First-principles data

CaTiPt₂Ga (space group I4̄m2)
functional: DFT-PBEsol
formation energy: -0.84 eV/atom

MgCd₂SSe₂ (space group P3m1)
functional: PET-MAD-S 1.6 (machine-learned potential)
formation energy: -0.96 eV/atom

ordered In₀.₅Al₁.₅NAs (space group P3m1)
functional: MACE-MPA-0 (machine-learned potential)
remark: without LO-TO splitting
ω_max(Γ): 659 cm⁻¹

InGa₃AsN₃ (space group Pm)
functional: DFT (r2SCAN)
ρ_calc: 6.185 g cm⁻³
mean nearest-neighbour distance: 2.029 Å
a: 5.737 Å
length of lattice vector b: 3.443 Å
cell length c: 5.994 Å
β (conventional cell): 90.25 °